DFT results

## IrAl [Pm-3m], free-standing 0.75 nm thick (100) film, 5 atomic layers, both faces Al-terminated
DFT-r2SCAN results
remark: magnetic here, unlike the bulk, perhaps spuriously
relaxed interlayer spacing (layers 1 and 2 from the top): 1.467 Å
relaxed interlayer spacing (layers 2 and 3 from the top): 1.577 Å
relaxed interlayer spacing (layers 3 and 4 from the top): 1.577 Å

## α-cristobalite SiO2(101) surface with 4.9 single silanol groups per nm², C atom (in a molecule with no bond to the surface; bonded to 3 H and N; one of 6 alike) of intact adsorbed SiH(NMe2)3, coverage 0.61 per nm²
r²SCAN+rVV10 results
shortest bond length C-H: 1.09 Å
longest bond length C-H: 1.10 Å
bond length C-N: 1.45 Å
height above the adsorbate-free surface's top heavy atom: 1.6 Å

## dication [Co(H3SiO4)(H2O)5]²⁺ in water, octahedral, singlet, ligand bound by 1 O, protonated at O ×3; ligand, in any protonation state: silicate
B3LYP-D4/C-PCM with no outer waters results
O-H bond length of the most positive H: 0.975 Å
zero-point energy: 472.2 kJ/mol
coordination number of Co: 6

## NiO(dmap) adsorbed on Ni(111), dmap: 1-dimethylamino-2-propoxide
r²SCAN+rVV10//rev-vdW-DF2 results
remark: the same calculation in rev-vdW-DF2 missed its lab check
formation energy (against Ni(s), CH4(g), H2O(g), NH3(g) and H2(g)): 3.75 eV

## 2H-tungsten diselenide [P63/mmc], Be substitutional on W (BeW), with the pure elements as reservoirs
DFT-HSE06 results
remark: a hybrid suits this metal reservoir poorly; not checked against measurements
formation energy with Fermi level at valence band top (charge 0): 4.12 eV

## elementary step SiHBr* + * → SiBr* + H* on tetragonal WSi2(112) with Si termination
r²SCAN+rVV10//rev-vdW-DF2 results
remark: not checked against measurements; the surface itself rearranges
reaction energy (each species adsorbed separately): -0.22 eV

## gaseous PbI3, name: lead triiodide
ωB97M-V//ωB97X-D3(BJ) results
I 5p share of the orbital emptied by vertical ionization: 65 %
Pb 6s share of the orbital emptied by vertical ionization: 18 %
Pb 6p share of the orbital emptied by vertical ionization: 15 %
root-mean-square radius of the orbital emptied by vertical ionization: 2.7 Å

## gas-phase dissociative ionization e⁻ + Si(nBu)F2 → Si(nBu)F + F⁺ + 2 e⁻
B2GP-PLYP-D3(BJ)//ωB97X-D3(BJ) results
remark: not checked against measurements
thermochemical threshold energy at 0 K: 22.59 eV

## wurtzite ZnO with Be on 25% of the cation sites, (0001) film at -2% biaxial strain, one quasi-random Zn36Be12O48 cell
DFT-PBEsol results
remark: not checked against measurements; linear only in small strains
longitudinal sound speed along c at open circuit: 7.05 km/s

## C [Fd-3m], O on C's site, charge +2, atom: O with 4 C at 1.67 Å, part of the defect
r²SCAN ΔSCF results
remark: such values missed their lab check
initial-state part of the O 1s shift (relative to interstitial O at charge 0): 6.72 eV

## gas-phase reaction Ta(iPr)F4 → TaHF4 + propene
ωB97M(2)//PBE0-D3(BJ) results
remark: not checked against measurements
reaction enthalpy at 298 K: 131.1 kJ/mol

## aqueous cleavage of the Si-H bond of Si(SiH3)(NH2)(OH)-H (a cluster model of silicon with nitrogen) by HF, 3 further explicit waters, etchant at 1 mol/L, associative path
ωB97M-V/SMD//B3LYP-D4 results
remark: this method missed its lab check
Gibbs energy of the reactant complex relative to the separated reactants (25 °C): 9.7 kJ/mol
Gibbs energy of the first transition state relative to the separated reactants (Si-F forms and Si-O forms, 25 °C): 45.2 kJ/mol
Gibbs energy of the intermediate relative to the separated reactants (adduct, 25 °C): 4.7 kJ/mol
Gibbs energy of the second transition state relative to the separated reactants (Si-H breaks and 3 H transfers, 25 °C): 56.8 kJ/mol
Gibbs energy of the product complex relative to the separated reactants (25 °C): -125.7 kJ/mol

## titanium disilicide [Cmcm], W substitutional on Si (WSi), the 4c Si site whose nearest neighbor is Si at 2.51 Å
DFT-PBEsol results
remark: not checked against measurements
formation energy relative to that of W's most stable site (extreme Ti-rich limit, where a native defect costs no energy): 0.36 eV
formation energy relative to that of W's most stable site (extreme Si-rich limit, where a native defect costs no energy): 3.90 eV
formation energy relative to that of W's most stable site (chemical potentials midway between their two extremes): 2.00 eV

## non-crystalline HfO2 carrying 6.7 OH per nm² of surface, Cl atom (bonded to Ti, and to Hf of the surface) of intact adsorbed TiCl4, coverage 0.84 per nm²
PBEsol ΔSCF on r²SCAN+rVV10 geometries results
remark: not checked against measurements; one small patch, and a learned potential made the glass; a bond of the surface opens
core-level Cl 2p3/2 binding-energy shift (relative to Cl bonded to Ti in gaseous TiCl4): -2.87 eV

## HfCl4 adsorbed on Ru(0001), with a full layer of H in fcc hollows, coverage 0.99 per nm², intact
r²SCAN+rVV10 results
deformation energy of the surface: 0.00 eV
deformation energy of the adsorbate: 0.00 eV
interaction energy of the deformed adsorbate and surface: -0.50 eV
nonlocal dispersion term of the adsorption energy: -0.40 eV
zero-point energy change on adsorption: 0.01 eV
highest harmonic wavenumber of the adsorbate: 399 cm-1

## the aqueous reaction HF + SiF3(OB(OH)2) → SiF4 + B(OH)3, undissociated molecules at 1 mol/L in pure water, no explicit solvent
ωB97M-V/C-PCM//B3LYP-D4 results
remark: ωB97M-V favors borates' fluorination far too much, to judge by measurements
Gibbs energy of reaction at 25 °C: -23.2 kJ/mol